DFT results

HfSiO$_{4}$ [I4$_{1}$/amd], manganese at the hafnium position (Mn$_{\mathrm{Hf}}$), charge state +2, total spin 5/2, point group approx. Cs by DD-PBE0 on HSE06 geometries => total hafnium spin population -0.01 electrons, total manganese spin population 3.04 electrons, total oxygen spin population 1.98 electrons, total silicon spin population -0.01 electrons
ferroelectric orthorhombic HfO$_{2}$, silicon-titanium pair (Si$_{\mathrm{Hf}}$–Ti$_{\mathrm{Hf}}$), defect charge +1, electron spin 1/2, point symmetry ~C1 by DD-PBE0 on HSE06 geometries (remark: a lower, rearranged state exists; the electron may be partly the host's own) => total hafnium spin population -0.01 electrons, total oxygen spin population 1.02 electrons, total silicon spin population -0.01 electrons, total titanium spin population 0.00 electrons